- TiMgO2 in C2/m: r2SCAN+U calculated least direct gap 0.87 eV
- ordered Sn0.25Ge0.25Si0.5 in I-42d: HSE06 calculated least direct gap 1.19 eV
- Sr2Zr7O16 in P-1: HSE06 calculated least direct gap 5.40 eV, calculated band gap with spin-orbit coupling 5.26 eV
- NdSr3F9 in P4mm: HSE06 (remark: 4f levels left out) calculated least direct gap 7.48 eV, calculated band gap with spin-orbit coupling 7.41 eV